{"formula": "La2Hf2O7 in the amorphous state", "case": "reaction La-O + NH3 → La-NH2 + H-O of one molecule with one La-O bond, at one 2.55 Å bond picked as typical, with the attacked La bonded to 8 O, and the leaving O to 1 Hf and 3 La at angles of 101°, 111° and 115° to the bond", "xc": "PBE0-D3(BJ) on r2SCAN+rVV10 geometries", "remark": "a learned potential made the glass; the attacked bond doesn't fully break", "calculated cell bandgap at the Γ point after the reaction [eV]": 5.82}
{"formula": "(101) surface of α-cristobalite SiO2 with 4.9 Q³ silanols per nm²", "case": "reaction O-H* + O-Sn(NMe2)3* → (O)2Sn(NMe2)2* + HNMe2 (later ligand exchange; following O-H* + Sn(NMe2)4 → O-Sn(NMe2)3* + HNMe2; the grafted Sn is bonded to one O of the surface), 1.63 nm² cell", "xc": "RPBE//r2SCAN+rVV10", "remark": "not checked against measurements", "energy of the separated products relative to the initial state [eV]": -0.57, "ΔEr (to separated products, best site found) [eV]": -0.71, "ΔEr to the adsorbed state, before desorption [eV]": 0.17, "volatile by-product desorption energy [eV]": -0.73}
{"formula": "substitutional C on an O site with added H near the amorphous Al2O3/amorphous InGaZnO4 interface", "case": "1.2 Å into the amorphous InGaZnO4 from interface 1", "xc": "HSE06 hybrid DFT", "remark": "one site in one model; the passivant doesn't stay bonded at the defect", "total spin magnetic moment (q = +2) [μB]": 1, "largest atomic Hirshfeld spin population, on C, charge state +2 [μB]": 0.46}
{"formula": "Ge", "sg": "#227", "case": "ordered alloy with Sn on 1 of 16 Ge sites, neutral Ge15Sn cell of symmetry F-43m, in shear on (111) along [11-2], other stresses relaxed", "xc": "r2SCAN meta-GGA", "bond distance r_Ge–Sn (bond with the largest elongation, shear strain 17.5%) [Å]": 2.616, "bond distance r_Ge–Sn (bond with the largest elongation, shear strain 21%) [Å]": 2.627, "bond distance r_Ge–Sn (bond with the largest elongation, shear strain 24.5%) [Å]": 2.640, "bond distance r_Ge–Sn (bond with the largest elongation, shear strain 28%) [Å]": 2.654, "bond distance r_Ge–Sn (bond with the largest elongation, shear strain 31.5%) [Å]": 2.673, "bond distance r_Ge–Sn (bond with the largest elongation, shear strain 35%) [Å]": 2.683}
{"formula": "Ru(0001)-(2×2) with 0.25 ML of O in hcp sites", "case": "Ti atom (bonded to 4 Br, and to O and 2 Ru of the surface) of intact adsorbed TiBr4, coverage 0.99 per nm²", "xc": "PBEsol ΔSCF on r2SCAN+rVV10 geometries", "remark": "not checked against measurements; partly dissociated, with a bond stretched by over 18%; at best metastable, as a reacted form is lower; a bond of the surface opens; less sure for a transition metal in a compound", "XPS chemical shift of Ti 2p3/2 vs. Ti bonded to 4 Br in TiBr4(g) (adsorbate-free surface work function added) [eV]": -3.27}
{"formula": "CH3CH2O adsorbed on Mo(110) precovered with 1.7 C6H6 per nm²", "case": "1.75 nm² cell", "xc": "rev-vdW-DF2", "smallest bond length between O of the adsorbate and Mo of the surface [Å]": 2.14, "intramolecular C–H bond length of the adsorbed species [Å]": 1.10, "C–C bond length in the adsorbate [Å]": 1.51, "intramolecular C–O bond length of the adsorbed species [Å]": 1.45}
{"formula": "diamond cubic Si", "sg": "Fd-3m", "case": "In on Si's site next to interstitial Cr, charge +1, spin 2, about Cs symmetry, nucleus: Si with 3 Si at 2.34 to 2.36 Å, 1 In at 2.67 Å and 1 Cr at 2.71 Å, 2.71 Å from the atom with the most spin, mean of 2 alike", "xc": "HSE06 hybrid DFT", "remark": "the isotropic part lacks core polarization", "isotropic hyperfine interaction with the ²⁹Si nucleus [MHz]": 9.89, "anisotropic HF interaction constant b for ²⁹Si (defined by A∥ = a + 2b) [MHz]": 2.96}
{"formula": "ordered Hf0.5Zr0.5O2", "sg": "#7", "case": "substitutional Y impurity at the Hf site adjacent to a vacant O site, polar orthorhombic phase, Hf and Zr in alternate (001) planes, charge 0, spin 1/2, on the O site with 2 Hf and 1 Zr at a mean 2.11 Å, about C1 symmetry, nucleus: Y with 7 O at 2.21 to 3.02 Å, part of the defect, 3.8 Å from the atom with the most spin", "xc": "HSE06 hybrid DFT", "remark": "the isotropic part lacks core polarization", "isotropic part of the ⁸⁹Y hyperfine tensor [MHz]": -67.4, "⁸⁹Y uniaxial hyperfine constant (A∥ − a_iso)/2 [MHz]": -5.89}
{"formula": "amorphous oxide of In and Zn in the atomic ratio 1:5", "case": "O atom (neighbours Zn at 1.98 Å (which has 4 O), Zn at 1.99 Å (4 O), Zn at 2.00 Å (4 O), Zn at 2.06 Å (4 O)), defect-free, quenched sample 1, 1 eV broadening, energy scale calibrated to ZnO's measured peak", "xc": "r2SCAN with half a core hole", "remark": "such values missed their lab check; a learned potential made the glass", "leading-edge position of the O K-edge XAS at σ_abs = 0.25 Mb [eV]": 532.11, "intensity-weighted mean energy of the O K-edge absorption (528–548 eV) [eV]": 538.63, "O K-edge NEXAFS peak position (1st of 2) [eV]": 536.1, "energy of the 2nd of 2 peaks in the O K-edge XANES [eV]": 545.9}
{"formula": "amorphous oxide of Ga and Zn in the atomic ratio 1:5", "case": "O atom (bonded to 4 Zn; 3.99 Å from the defect) at an O vacancy holding one H (charge -1; as H on metal; the missing O was bonded to 5 Zn; nearest metals Zn at 2.0 Å, Zn at 2.0 Å, Zn at 2.2 Å, Zn at 2.4 Å and Zn at 2.5 Å)", "xc": "r2SCAN meta-GGA", "remark": "not checked against measurements; a learned potential made the glass; it may ionize in a larger cell; metals trap two of the electrons, and in HSE06 such forms are almost never as stable as charge +1; without the cell's charged background, about 0.2 eV higher per unit of positive charge; with the core hole its sign may differ", "initial-state O 1s core-level shift (CLS) from the mean O binding energy in the defect-free film [eV]": -0.16, "initial-state ΔBE(O 1s) vs. the same atom without the defect [eV]": -0.05}
{"formula": "AlN(10-10) slab with a single H adsorbed on every top-layer N and a single NH2 on every top-layer Al", "case": "band of the symmetric N-H stretch of hydrogen-bonded NH2 bonded to Al (2 modes per cell) at the reacting site after the step N-H* + N-Hf(NH2)3* → (N)2Hf(NH2)2* + NH3 (earlier: HfCl4 binds at N-H and loses Cl as HCl, then NH3 replaces the grafted group's Cl with NH2, releasing HCl (three times)), 0.9 nm² cell", "xc": "rev-vdW-DF2", "remark": "the product may have lower forms", "⟨d⟩ of the stretching bonds [Å]": 1.023}
{"formula": "AlNi", "sg": "#221", "case": "randomly placed Nb atoms on Al sites, 11.8 per 100 lattice sites, or 24% of the Al sites, begun with parallel moments", "xc": "LDA on PBEsol geometries", "average local moment magnitude [μB]": 0.00, "max. abs. site magnetic moment [μB]": 0.00}
{"formula": "a-Si2N2O (1.7 NH2 nm⁻², 3.4 OH nm⁻², 3.4 NH nm⁻²)", "case": "etch step (*N)(*O)2Si(NH2) + HCl(g) → (*N)(*O)2SiCl + NH3(g) (HCl replacing NH2), at the Si that starts bonded to O at 1.63, O at 1.64, N at 1.71 and N at 1.72 Å, whose 1.71 Å bond breaks, 1.18 nm² cell", "xc": "transition-state theory on HSE06-D3(BJ)//r2SCAN+rVV10", "remark": "r2SCAN+rVV10 missed its lab check on barriers; a higher saddle may lie on the way; its edge-sharing tetrahedra may be unusually reactive; one patch of a glass that a learned potential made; one site of one small amorphous model; the saddle covers only a later part of the step; the surface is metastable, as it has a lower form", "log base 10 of the number of barrier crossings per second per open site from the gas at 250 °C and 1 Torr": 1.4, "log base 10 of the number of barrier crossings per second per open site from the gas at 600 °C and 1 Torr": 1.6}
{"formula": "AlN:Se (P63mc, [Se] = 3.0×10²¹ cm⁻³, 6.25% of N sites)", "case": "periodic array of neutral dopants, at the undoped r2SCAN lattice, no spin-orbit coupling", "xc": "LAK on r2SCAN geometries", "remark": "not checked against measurements; the structure may be peculiar to so small a cell", "calculated mean energy of the second-lowest majority-spin in-gap impurity band relative to the VBM [eV]": 2.98, "calculated E_min − E_VBM of the second-lowest majority-spin impurity band in the gap [eV]": 2.45, "calculated top of the second-lowest majority-spin impurity band in the gap above the valence band edge [eV]": 3.24, "band filling of the second-lowest majority-channel impurity band inside the gap [%]": 100, "Se site projection of the second-lowest spin-majority in-gap defect band [%]": 1, "weight of the second-lowest majority-spin in-gap impurity band on the atoms neighboring Se [%]": 38}
{"formula": "ZrSiO4", "sg": "I41/amd", "case": "W on Si's site", "xc": "r2SCAN with HSE06 band edges", "ZPL energy for hole capture by the +1 charge state [eV]": 3.43, "structural relaxation energy after a defect of charge +1 captures a hole [eV]": 1.28, "mean energy of the phonons coupled to hole capture by a centre of charge +1 [meV]": 73, "Huang–Rhys factor S (lower bound, hole capture, q = +1)": 17.4, "classical hole capture barrier (q = +1) [eV]": 0.91, "PL band width W(300 K) for hole capture by the +1 state [eV]": 0.76}
{"formula": "Ge4Se3S", "sg": "P-1", "case": "Bi on Ge's site, an ordered alloy, on the 2i site with 1 S + 2 Se neighbours at a mean 2.53 Å, with the pure elements as reservoirs", "xc": "HSE06 hybrid DFT", "remark": "not checked against measurements", "formation energy for EF in the middle of the band gap [eV]": 0.30, "energetically most favorable charge state, Fermi level halfway between VBM and CBM [e]": 1, "formation energy (charge +1, Fermi level at VBM) [eV]": -0.43, "formation energy (charge -1, Fermi level at VBM) [eV]": 1.95}
{"formula": "shorted capacitor of wurtzite Al0.67Sc0.33N (0001) on Pt(111) and under Ti(0001)", "case": "8 cation planes thick, ordered alloy with zigzag chains of the rarer cation, fcc Pt and hcp Ti strained to fit the film, single domain, polarized toward the top interface", "xc": "LDA on r2SCAN+rVV10 geometries", "remark": "not checked against measurements; an electrode reconstructed; an interface reacted", "out-of-plane E-field in the film (negative if depolarizing) [MV/cm]": -3.6}
{"formula": "rutile GeO2", "case": "substitutional Si impurity at the Ge site adjacent to a vacant Ge site, charge -3, spin 1/2, about C1 symmetry, nucleus: Ge with 6 O at 1.77 to 1.95 Å, 3.55 Å from the atom with the most spin", "xc": "DD-PBE0 on HSE06 geometries", "⁷³Ge quadrupolar coupling constant [MHz]": 48.9, "spin density integrated over the atom's Voronoi cell [electrons]": 0.000}
{"formula": "Ga2O3 in the amorphous state", "case": "O atom (neighbours Ga at 1.87 Å (which has 4 O), Ga at 1.91 Å (3 O), Ga at 1.95 Å (5 O); 3.55 Å from the defect) at an O vacancy (charge 0; the missing O was bonded to 4 Ga; nearest metals Ga at 2.0 Å, Ga at 2.1 Å, Ga at 2.3 Å, Ga at 2.3 Å and Ga at 3.1 Å), 1 eV broadening, energy scale calibrated to ZnO's measured peak", "xc": "LAK with a full core hole on r2SCAN geometries", "remark": "not checked against measurements; a learned potential made the glass", "O K-edge σ_abs at peak 1 of 2 [Mb]": 1.27, "maximum cross-section σ_max of O K-edge absorption peak 2 of 2 [Mb]": 0.78}
{"formula": "NH* on Rh(211) at a NH precoverage of 9.4 nm⁻²", "case": "1.07 nm² cell", "xc": "rev-vdW-DF2", "q_Bader(ads) [e]": -0.52, "change in work function due to adsorption [eV]": 0.23, "highest harmonic wavenumber of the adsorbate [cm^-1]": 3197}
{"formula": "monoclinic HfO2", "case": "substitutional Mg impurity at the Hf site adjacent to a substitutional Ti impurity at the Hf site, net spin 1 μB at charge -1 and 0 μB at charge -2", "xc": "r2SCAN meta-GGA", "remark": "one charge is never the lowest (negative U); such barriers missed their lab check, and real ones can be far lower", "classical barrier for electron capture at charge state -1 (configuration-coordinate diagram) [eV]": 1.80}
{"formula": "hydroxylated α-Al2O3(0001), with 15.3 bridging OH per nm²", "case": "C atom (in C10H24N3W; bonded to 3 H and C; one of 6 alike) of the adsorbed product of the step O-H* + W(NtBu)2(NMe2)2 → O-W(NtBu)2(NMe2)* + HNMe2, coverage 0.73 per nm²", "xc": "HSE06 ΔSCF on r2SCAN+rVV10 geometries", "remark": "not checked against measurements; the product may have lower forms", "core-level C 1s binding-energy shift (relative to C bonded to 3 H and C in gaseous W(NtBu)2(NMe2)2) [eV]": -1.30}
{"formula": "diamond (C)", "case": "substitutional Al adjacent to substitutional N, charge -1, Cs symmetry, atom: the defect's N, with 2 C and 1 Al as neighbours", "xc": "r2SCAN meta-GGA", "largest wavenumber from the one-atom partial Hessian (rest of the lattice frozen) [cm^-1]": 1057, "ν̃_E (intermediate-stiffness axis, all other atoms fixed) [cm^-1]": 1001, "ν̃_E (softest axis, all other atoms fixed) [cm^-1]": 669}
{"formula": "single Cr adatom at a type-A step edge (square microfacet) of Au(111)", "xc": "r2SCAN+rVV10", "remark": "this method missed its lab check on metal adatoms", "adatom binding energy at the foot of the step, relative to the free atom (negative if bound) [eV]": -3.293}